Calculated properties

We ran DFT (r2SCAN) on the MgS₂Zn (010) surface [Pmc2₁] (20.3 Å film) and found that its surface energy per unit area is 0.64 J m-2.
We ran DFT (r2SCAN) on the Mg₂Pd₃Sb (112̄0) surface [P3̄m1] (6.8 Å film) and found that its surface energy per unit area is 0.92 J m-2.